DFT results

formula, space group, theory, remark, result
Ag2 Al1 Mg1 Te4, I-4, r2SCAN+rVV10, -, number of electrons in occupied 4d states per Ag atom 9.9; Ag 4d-band center vs. E_F (occupied states) -3.72 eV; number of electrons in occupied 3p states per Al atom 1.8; number of electrons in occupied 5s states per Te atom 1.8; Te 5s-band center vs. E_F (occupied states) -10.82 eV; number of electrons in occupied 5p states per Te atom 4.7
HfZrPd4Ga2, P-6m2, DFT (r2SCAN), -, number of electrons in occupied 4s states per Ga atom 1.2; Ga 4s-band center vs. E_F (occupied states) -6.89 eV; number of electrons in occupied 4p states per Ga atom 2.4; Ga 4p-band center vs. E_F (occupied states) -3.04 eV
Ni2Sn3, R-3c, DFT (r2SCAN), elastically unstable, density ρ 8.05 g/cm3
NaFeI4, I-4, r2SCAN+U+rVV10, -, energy above hull (E_hull) 102 meV/atom; density ρ 3.82 g/cm3; formation enthalpy with spin-orbit coupling -0.594 eV per atom
Bi1 Cs3 O6 Sb2, P-3m1, hybrid DFT (HSE06), -, theoretical minimum direct band gap 2.30 eV; theoretical electronic band gap E_g with SOC included 1.63 eV; theoretical spin-orbit-corrected direct band-gap energy 1.63 eV
Ga1 S9 Sb1 Sm4, Aea2, DFT (r2SCAN), -, EFG tensor eigenvalue V_zz for Ga -1.94 ×10²¹ V/m²; asymmetry parameter of the electric field gradient at Ga 0.72; Ga quadrupolar coupling constant C_Q (absolute value) 8.02 MHz; maximum gallium nuclear quadrupole resonance (NQR) frequency 4.35 MHz; EFG tensor eigenvalue V_zz for Sb -25.9 ×10²¹ V/m²; asymmetry parameter of the electric field gradient at Sb 0.67
Li3U2PuS6, C2/m, DFT (r2SCAN), -, formation enthalpy -1.79 eV per atom
Pd3Sn2Te2, P21/c, DFT (r2SCAN), -, Pd–Sn nearest-neighbor distance 2.63 Å; Pd–Te nearest-neighbor distance 2.70 Å
Ac3 At1 O4, P4/mmm, r2SCAN shifted to the HSE06 gap, -, refractive index perpendicular to the c axis at 589 nm 2.17; refractive index at 589 nm for light polarized along c 2.08
Cu1 Ge4 O12 Yb2, P-1, r2SCAN+U, -, EFG tensor eigenvalue V_zz for Cu -15.3 ×10²¹ V/m²; asymmetry parameter of the electric field gradient at Cu 0.02; Cu quadrupolar coupling constant C_Q (absolute value) 81.3 MHz; maximum copper nuclear quadrupole resonance (NQR) frequency 40.7 MHz
F12 K2 Li1 Zn3, R-3m, hybrid DFT (HSE06), -, max abs(m) in Zn atomic spheres 0.31 μB; max abs(m) in F atomic spheres 0.24 μB
Ag1 Br6 Na1 Pt1, P-31c, r2SCAN+rVV10, -, cell volume per atom 26.7 Å³/atom
F2 K5 O4 V1, Amm2, r2SCAN shifted to the HSE06 gap, -, refractive index extrapolated to infinite wavelength 1.60; electronic part of the relative permittivity (ε_el) 2.56; index of refraction n for 589 nm light 1.62; Δn (long-wavelength limit) 0.006; birefringence at 589 nm 0.007; Abbe number V_d 35
Ir1 La8 Pd2, C2/m, DFT (r2SCAN), -, net spin magnetic moment including spin–orbit interaction 1.33 μB per formula unit
Ca2 Cu1 La1, P4mm, DFT (r2SCAN), -, fractional change in magnetic moment per fractional change in volume 0.02; bulk modulus 25.5 GPa
As1 O12 Y6, R-3, DFT (r2SCAN), -, number of electrons in occupied 4d states per Y atom 1.2; Y 4d-band center vs. E_F (occupied states) -2.31 eV; number of electrons in occupied 4s states per As atom 0.7; As 4s-band center vs. E_F (occupied states) -8.57 eV; number of electrons in occupied 4p states per As atom 1.2; As 4p-band center vs. E_F (occupied states) -4.73 eV